DFT results

formula	symmetry	case	theory	remark	result
tetragonal Al2Mo3	P4/mbm	-	GGA-PBEsol	doubtful: the cell is unstable against strain in DFT	C11 204.3 GPa; C12 269.8 GPa; C13 143.7 GPa; C33 301.3 GPa; C44 130.7 GPa
orthorhombic NiPdSr	Imma	-	HSE06	-	heat of formation -0.33 eV per atom
tetragonal indium bismuthide (InBi)	P4/nmm	+1.5% shear strain between [100] and [001]	PET-OMat-S (machine-learned potential)	-	strain-induced change in total energy 0.407 meV/atom; tangential stress 0.271 GPa
rhombohedral W5Nb2	R-3m	+1% biaxial strain in the (0001) plane, other dimensions held	r²SCAN	-	average nearest-neighbor distance 2.746 Å; distance from niobium to the closest atom in its first coordination shell 2.794 Å; largest Nb–ligand distance in the first coordination shell 2.825 Å
rhombohedral LiK2P	R3m	-	GGA-PBEsol	-	heat of formation -0.32 eV per atom
ω-titanium	-	+1.2% uniaxial strain along [1-100]	GGA-PBEsol	doubtful: the average over energy may be far from the value at the Fermi level itself, and can even change the other way	electronic density of states near the Fermi level (within about 0.2 eV) 0.996 states/eV per atom
trigonal SrSbBiO6	P312	-1.5% uniaxial strain along [11-20]	OFR2	-	strain-induced change in total energy 1.285 meV/atom; uniaxial stress σ (positive in tension) -1.798 GPa
orthorhombic ZnSn3O4	Amm2	-1% biaxial strain in the (001) plane	HSE06+D3	-	V/N 17.1 Å³ per atom